First-principles data

Q: What does r2SCAN+rVV10 give for an F atom (bonded to Ti, and to Ir of the surface; F-Ti 1.93 Å, F-surface Ir 2.14 Å) of intact adsorbed TiF4 on (111) surface of iridium with 25% of its fcc hollows occupied by oxygen in a 2×2 superstructure (surface coverage 0.98 nm⁻²) (remark: partly dissociated, with a bond stretched by over 18%; a bond of the surface opens)?
A: The z − z(top heavy atom of the adsorbate-free surface) is 0.9 angstrom.